DFT results

1. the aqueous cleavage of the Si-N bond of Si(NH2)2F-NHSiH3 (a cluster model of silicon nitride) by HF2⁻, 3 further explicit waters, etchant at 1 mol/L, a second alternative to the lowest path found, associative path: r²SCAN-D4/SMD//B3LYP-D4 (remark: this method missed its lab check; ωB97M-V's Si-N barriers are far below those from measured etch rates) Gibbs free energy barrier at 25 °C (largest rise from the reactants or any preceding minimum) 56.6 kJ mol⁻¹